We ran HSE06 on tetragonal (P42/nmc) HfO2 with La on 12.5% of the cation sites and W on 6.25% of the cation sites (stress-free, one quasi-random Hf26La4W2O64 cell) (remark: not checked against measurements; the tetragonal cell is distorted, and is tetragonal only on average) and found that its shortest axis of the pseudocubic unit cell is 5.135 Å, its intermediate pseudo-cubic cell parameter is 5.146 Å and its maximum pseudocubic lattice parameter is 5.342 Å.
We ran LDA on the tetragonal P42/nmc phase of ZrO2 with Gd (3.12% of cation sites) and Sc (3.12% of cation sites), charge-balanced by vacancies on 1.56% of the O sublattice (no applied stress, one SQS realization with cell contents Zr30GdScO63) (remark: not checked against measurements) and found that its shortest axis of the pseudocubic unit cell is 5.040 Å, its intermediate pseudo-cubic cell parameter is 5.040 Å and its maximum pseudocubic lattice parameter is 5.101 Å.
When tetragonal (P42/nmc) Hf0.5Zr0.5O2 doped with 6.25 at.% Ti (cation basis) (Hf15Zr15Ti2O64 SQS supercell, one configuration, matched to the polar phase's (001) plane at -2% biaxial strain, own lowest-energy orientation) is calculated with r2SCAN+rVV10 (remark: not checked against measurements), the shortest axis of the pseudocubic unit cell is 4.918 Å, the intermediate pseudo-cubic cell parameter is 5.104 Å and the maximum pseudocubic lattice parameter is 5.138 Å.
When HfO2:Tm (12.5 cat%) in the monoclinic P21/c phase with compensating V_O on 3.12% of sites (no applied stress, one SQS realization with cell contents Hf28Tm4O62) is calculated with r2SCAN (remark: not checked against measurements), the shortest axis of the pseudocubic unit cell is 5.157 Å, the intermediate pseudo-cubic cell parameter is 5.197 Å and the maximum pseudocubic lattice parameter is 5.318 Å.
We ran PBEsol on Ce:HfO2 in the non-polar Pbcn phase, 6.25% Ce on cation sites (Hf30Ce2O64 SQS supercell, one configuration, matched to the polar phase's (111) plane at +1% biaxial strain, own lowest-energy orientation) (remark: not checked against measurements) and found that its shortest axis of the pseudocubic unit cell is 5.021 Å, its intermediate pseudo-cubic cell parameter is 5.194 Å and its maximum pseudocubic lattice parameter is 5.493 Å.
We ran PBEsol on antipolar o-ZrO2 (Pbca) with 6.25% Al cation substitution compensated by 1.56% vacancies on the O sublattice (Zr30Al2O63 SQS supercell, one configuration, matched to the polar phase's (001) plane at +1% biaxial strain, own lowest-energy orientation) (remark: not checked against measurements) and found that its shortest axis of the pseudocubic unit cell is 4.968 Å, its intermediate pseudo-cubic cell parameter is 5.084 Å and its maximum pseudocubic lattice parameter is 5.293 Å.
We ran r2SCAN on Hf0.5Zr0.5O2 in the antipolar Pbca structure with a cation-site Ce doping level of 6.25% (Hf15Zr15Ce2O64 SQS supercell, one configuration, matched to the polar phase's (001) plane at -3% biaxial strain, own lowest-energy orientation) (remark: not checked against measurements) and found that its shortest axis of the pseudocubic unit cell is 4.926 Å, its intermediate pseudo-cubic cell parameter is 5.127 Å and its maximum pseudocubic lattice parameter is 5.315 Å.
We ran r2SCAN on 6.25 cat.% Y-doped monoclinic (P21/c) HfO2 with charge-compensating vacancies on 1.56% of the oxygen sites and the dopants filling consecutive cation planes perpendicular to the c axis of the polar phase (no applied stress or strain, modeled with a Hf30Y2O63 cell) (remark: not checked against measurements) and found that its shortest axis of the pseudocubic unit cell is 5.142 Å, its intermediate pseudo-cubic cell parameter is 5.192 Å and its maximum pseudocubic lattice parameter is 5.314 Å.
When monoclinic HfO2 (P21/c) (+2% biaxial strain relative to the polar phase's (011) plane, lowest-energy orientation for this phase) is calculated with r2SCAN (remark: not checked against measurements), the shortest axis of the pseudocubic unit cell is 4.902 Å, the intermediate pseudo-cubic cell parameter is 5.035 Å and the maximum pseudocubic lattice parameter is 5.352 Å.
We ran LDA on antipolar o-ZrO2 (Pbca) with 6.25% Y cation substitution compensated by 1.56% vacancies on the O sublattice (Zr30Y2O63 SQS supercell, one configuration, matched to the polar phase's (111) plane at +2% biaxial strain, own lowest-energy orientation) (remark: not checked against measurements) and found that its shortest axis of the pseudocubic unit cell is 5.053 Å, its intermediate pseudo-cubic cell parameter is 5.097 Å and its maximum pseudocubic lattice parameter is 5.251 Å.
When ZrO2:Sc (6.25 cat%) in the monoclinic P21/c phase with compensating V_O on 1.56% of sites (Zr30Sc2O63 SQS supercell, one configuration, matched to the polar phase's (111) plane at +3% biaxial strain, own lowest-energy orientation) is calculated with r2SCAN (remark: not checked against measurements), the shortest axis of the pseudocubic unit cell is 5.018 Å, the intermediate pseudo-cubic cell parameter is 5.182 Å and the maximum pseudocubic lattice parameter is 5.367 Å.
We ran LDA on antipolar orthorhombic (Pbca) ZrO2 with Ca on 3.12% of the cation sites and compensating vacancies on 1.56% of the O sites (clamped to the polar phase's (001) plane at +2% biaxial strain, in its own lowest orientation, one quasi-random Zr31CaO63 cell) (remark: not checked against measurements) and found that its shortest axis of the pseudocubic unit cell is 4.913 Å, its intermediate pseudo-cubic cell parameter is 5.120 Å and its maximum pseudocubic lattice parameter is 5.318 Å.
We ran r2SCAN+rVV10 on tetragonal (P42/nmc) ZrO2 with Te on 3.12% of the cation sites (stress-free, one quasi-random Zr31TeO64 cell) (remark: not checked against measurements) and found that its shortest axis of the pseudocubic unit cell is 5.093 Å, its intermediate pseudo-cubic cell parameter is 5.093 Å and its maximum pseudocubic lattice parameter is 5.213 Å.
When Hf0.5Zr0.5O2:La (6.25 cat%) in the monoclinic P21/c phase with compensating V_O on 1.56% of sites (Hf15Zr15La2O63 SQS supercell, one configuration, matched to the polar phase's (001) plane at -1% biaxial strain, own lowest-energy orientation) is calculated with LDA (remark: not checked against measurements), the shortest axis of the pseudocubic unit cell is 4.972 Å, the intermediate pseudo-cubic cell parameter is 5.173 Å and the maximum pseudocubic lattice parameter is 5.272 Å.
We ran r2SCAN on antipolar orthorhombic (Pbca) Hf0.5Zr0.5O2 with Y on 6.25% of the cation sites and compensating vacancies on 1.56% of the O sites (clamped to the polar phase's (111) plane at 0% biaxial strain, in its own lowest orientation, one quasi-random Hf15Zr15Y2O63 cell) (remark: not checked against measurements) and found that its shortest axis of the pseudocubic unit cell is 5.048 Å, its intermediate pseudo-cubic cell parameter is 5.111 Å and its maximum pseudocubic lattice parameter is 5.263 Å.
We ran PBEsol on tetragonal (P42/nmc) ZrO2 with Gd on 12.5% of the cation sites, Ge on 6.25% of the cation sites and compensating vacancies on 3.12% of the O sites (stress-free, one quasi-random Zr26Gd4Ge2O62 cell) (remark: not checked against measurements) and found that its shortest axis of the pseudocubic unit cell is 5.097 Å, its intermediate pseudo-cubic cell parameter is 5.140 Å and its maximum pseudocubic lattice parameter is 5.151 Å.
We ran r2SCAN on Hf0.5Zr0.5O2:La,Ga (P21/c monoclinic), La on 3.12% and Ga on 3.12% of cation sites, compensating vacancies on 1.56% of O sites (no applied stress, one SQS realization with cell contents Hf15Zr15LaGaO63) (remark: not checked against measurements) and found that its shortest axis of the pseudocubic unit cell is 5.141 Å, its intermediate pseudo-cubic cell parameter is 5.195 Å and its maximum pseudocubic lattice parameter is 5.330 Å.
We ran LDA on ZrO2:Sr (6.25 cat%) in the monoclinic P21/c phase with compensating V_O on 3.12% of sites (Zr30Sr2O62 SQS supercell, one configuration, matched to the polar phase's (001) plane at -2% biaxial strain, own lowest-energy orientation) (remark: not checked against measurements) and found that its shortest axis of the pseudocubic unit cell is 4.921 Å, its intermediate pseudo-cubic cell parameter is 5.129 Å and its maximum pseudocubic lattice parameter is 5.361 Å.
When tetragonal (P42/nmc) Hf0.5Zr0.5O2 doped with 6.25 at.% C (cation basis) (no applied stress, one SQS realization with cell contents Hf15Zr15C2O64) is calculated with r2SCAN+rVV10 (remark: not checked against measurements; the tetragonal cell is distorted, and is tetragonal only on average), the shortest axis of the pseudocubic unit cell is 5.079 Å, the intermediate pseudo-cubic cell parameter is 5.084 Å and the maximum pseudocubic lattice parameter is 5.186 Å.
When Hf0.5Zr0.5O2:Sb (6.25 cat%) in the monoclinic P21/c phase with compensating V_O on 1.56% of sites (no applied stress, one SQS realization with cell contents Hf15Zr15Sb2O63) is calculated with r2SCAN+rVV10 (remark: not checked against measurements), the shortest axis of the pseudocubic unit cell is 5.118 Å, the intermediate pseudo-cubic cell parameter is 5.232 Å and the maximum pseudocubic lattice parameter is 5.284 Å.
When tetragonal (P42/nmc) HfO2 co-doped with 3.12 at.% Ba and 6.25 at.% Nb (cation basis) (no applied stress, one SQS realization with cell contents Hf29Nb2BaO64) is calculated with r2SCAN (remark: not checked against measurements; the tetragonal cell is distorted, and is tetragonal only on average), the shortest axis of the pseudocubic unit cell is 5.101 Å, the intermediate pseudo-cubic cell parameter is 5.102 Å and the maximum pseudocubic lattice parameter is 5.192 Å.
We ran PBEsol on antipolar orthorhombic (Pbca) HfO2 with Si on 12.5% of the cation sites (stress-free, one quasi-random Hf28Si4O64 cell) (remark: not checked against measurements) and found that its shortest axis of the pseudocubic unit cell is 4.971 Å, its intermediate pseudo-cubic cell parameter is 5.047 Å and its maximum pseudocubic lattice parameter is 5.136 Å.
When non-polar orthorhombic (Pbcn) HfO2 with Ce on 12.5% of the cation sites, with the dopants filling adjacent cation planes in turn, normal to the polar phase's b axis (no applied stress or strain, modeled with a Hf28Ce4O64 cell) is calculated with r2SCAN, the shortest axis of the pseudocubic unit cell is 4.985 Å, the intermediate pseudo-cubic cell parameter is 5.255 Å and the maximum pseudocubic lattice parameter is 5.723 Å.
We ran LDA on P42/nmc-phase HfO2 whose cation sites are 6.25% Gd and whose O sites are 1.56% vacant, the vacancies compensating the dopant (Hf30Gd2O63 SQS supercell, one configuration, matched to the polar phase's (111) plane at -2% biaxial strain, own lowest-energy orientation) (remark: not checked against measurements; the tetragonal cell is distorted, and is tetragonal only on average) and found that its shortest axis of the pseudocubic unit cell is 5.027 Å, its intermediate pseudo-cubic cell parameter is 5.043 Å and its maximum pseudocubic lattice parameter is 5.145 Å.